orthorhombic Th$_2$Co$_2$Bi (#59); r2SCAN+rVV10; ΔE$_f$ -0.2 eV/atom
tetragonal Co$_5$Si$_2$B (#140); r²SCAN; ΔE$_f$ -0.3 eV/atom